Calculated properties

With r²SCAN, we obtain for orthorhombic Y2WOs3Si4 (C222) a density ρ of 10.23 g/cc, an energy relative to competing phases of 92 meV/atom, a cohesive energy of 6.55 eV per atom and a DOS(EF) of 0.54 per eV per atom. With r2SCAN+U, we obtain for rhombohedral LiLa2CoO6 (R-3) a density ρ of 6.54 g/cc and an energy relative to competing phases of 46 meV/atom. With r2SCAN+rVV10, we obtain for trigonal KLi11Au6Sn6 (P-3m1) a density ρ of 7.41 g/cc, an energy relative to competing phases of 58 meV/atom, a cohesive energy of 3.07 eV per atom and a DOS(EF) of 0.33 per eV per atom. Calculations on orthorhombic Ba2LuGaSe5 (Cmc2_1) (elements: metals) with r²SCAN yield a formation energy E_f of the most favorable swap defect between two different elements of 1.40 eV. With r2SCAN+rVV10, we obtain for the (0001) face of hexagonal MoSi2N4 (P6_3/mmc) a surface energy σ of 0.23 J/m^2. With r²SCAN, we obtain for tetragonal CdBe3Te4 (I-42m) a bulk modulus B0 of 54 GPa. Calculations on tetragonal SrSiP2 (I-42d) with r²SCAN yield a volume per atom of 23.0 Å3/atom. With HSE, we obtain for tetragonal Sr3Ru4O16 (P-4) a theoretical band-gap energy of 0.00 eV. Calculations on tetragonal InGaN2 (I-42d) with r²SCAN yield a net magnetic moment μ of 0.00 μB per atom. Calculations on the (0 0 1) face of tetragonal Rh4HgZnTe2 (P4mm) (slab: large) with RPBE yield an energy of hydrogen adsorption with the revised Perdew–Burke–Ernzerhof (RPBE) functional of -0.19 eV, an energy of adsorption of OOH (GGA-RPBE) of 4.67 eV and an E_ads(H) − E_ads(OOH) (RPBE) of -4.85 eV. With r²SCAN, we obtain for NiZn3 (I4/mmm) a shear modulus of 37 GPa and a modulus of elasticity in tension of 101 GPa. With r²SCAN, we obtain for H_i in hexagonal Zr2InN (P6_3/mmc) a H binding energy (one added atom) of -0.08 eV, an effective volume of one added hydrogen atom of 1.4 Å^3 and a H-induced change in net cell magnetic moment (one atom added) of 0.00 Bohr magnetons.